Crystal	System	Theory	Remark	Result
bilayer of MoSSe (S-Mo-Se from the bottom) on WSe2 midway between AbA BcB and AbA CaC stacking	anion positions in capital letters, lowest plane first, strained to remove the lattice mismatch	r²SCAN+rVV10	not checked against measurements	relative stacking energy (AbA BcB set to zero) 18.81 meV per unit cell; vertical distance between the nearest atomic planes of adjacent layers 3.269 Å; dipole potential step (upper vacuum relative to lower vacuum) 623.3 mV
bilayer of WSSe (S-W-Se from the bottom) on WSe2 in AbA AbA stacking	anion positions in capital letters, lowest plane first, strained to remove the lattice mismatch	r²SCAN+rVV10	not checked against measurements	relative stacking energy (AbA BcB set to zero) 73.21 meV per unit cell; vertical distance between the nearest atomic planes of adjacent layers 3.799 Å; dipole potential step (upper vacuum relative to lower vacuum) 669.5 mV
Rh^h-stacked bilayer WSe2 (AbA AbA)	+1% equibiaxial strain, bottom-up stacking notation, uppercase anions	LDA	not checked against measurements	relative stacking energy (AbA BcB set to zero) 72.15 meV per unit cell; vertical distance between the nearest atomic planes of adjacent layers 3.809 Å
bilayer of MoSSe (S-Mo-Se from the bottom) on MoSSe (Se-Mo-S from the bottom) in AbA AbA stacking	stacking order: bottom → top, anions: uppercase	r²SCAN+rVV10	not checked against measurements	relative stacking energy (AbA BcB set to zero) 74.74 meV per unit cell; vertical distance between the nearest atomic planes of adjacent layers 3.695 Å
a bilayer of WSSe (Se-W-S from the bottom) on MoSSe (S-Mo-Se from the bottom) midway between AbA BcB and AbA CaC stacking	sites lettered from the bottom, anions in capitals, strained to a common lattice	RPA@PBEsol on r²SCAN+rVV10 geometries	not checked against measurements; sensitive to the layer spacing, which this method didn't relax	relative stacking energy (AbA BcB set to zero) 12.90 meV per unit cell
parallel bilayer of H-MoTe2 with its upper layer shifted 1/6 of the cell's long diagonal from AbA AbA stacking	at +4% biaxial strain, sites lettered from the bottom, anions in capitals, AbA BcB is at 1/3	r²SCAN+rVV10	not checked against measurements	relative stacking energy (AbA BcB set to zero) 64.89 meV per unit cell; vertical distance between the nearest atomic planes of adjacent layers 3.937 Å; dipole potential step (upper vacuum relative to lower vacuum) -11.2 mV
Rh^h-stacked bilayer WS2 (AbA AbA)	-4% equibiaxial strain, bottom-up stacking notation, uppercase anions	optB86b-vdW	not checked against measurements; sensitive to the choice of valence shells	relative stacking energy (AbA BcB set to zero) 56.47 meV per unit cell; vertical distance between the nearest atomic planes of adjacent layers 3.646 Å
a parallel bilayer of MoS2 in AbA AbA stacking	at +2% biaxial strain, sites lettered from the bottom, anions in capitals	rev-vdW-DF2	not checked against measurements; sensitive to the choice of valence shells	relative stacking energy (AbA BcB set to zero) 77.06 meV per unit cell; vertical distance between the nearest atomic planes of adjacent layers 3.635 Å
parallel bilayer of MoSe2 on WSe2 with its upper layer shifted 5/6 of the cell's long diagonal from AbA AbA stacking	sites lettered from the bottom, anions in capitals, strained to a common lattice, AbA BcB is at 1/3	r²SCAN+rVV10	not checked against measurements	relative stacking energy (AbA BcB set to zero) 44.77 meV per unit cell; vertical distance between the nearest atomic planes of adjacent layers 3.617 Å; dipole potential step (upper vacuum relative to lower vacuum) -15.5 mV
R-stacked WS2(top)/MoS2(bottom) bilayer in the AbA CaC registry	anion positions in capital letters, lowest plane first, strained to remove the lattice mismatch	LDA	not checked against measurements	relative stacking energy (AbA BcB set to zero) -1.54 meV per unit cell; vertical distance between the nearest atomic planes of adjacent layers 2.908 Å; dipole potential step (upper vacuum relative to lower vacuum) 124.7 mV; interlayer shear phonon frequency with the layers treated as rigid 23.1 cm^-1; rigid-layer compressional mode frequency 34.0 cm^-1
a bilayer of H-MoSTe (S-Mo-Te from the bottom) on WSe2 with its upper layer shifted 7/12 of the cell's long diagonal from AbA AbA stacking	sites lettered from the bottom, anions in capitals, strained to a common lattice, AbA BcB is at 1/3	r²SCAN+rVV10	not checked against measurements	relative stacking energy (AbA BcB set to zero) 15.61 meV per unit cell; vertical distance between the nearest atomic planes of adjacent layers 3.209 Å; dipole potential step (upper vacuum relative to lower vacuum) 1455.4 mV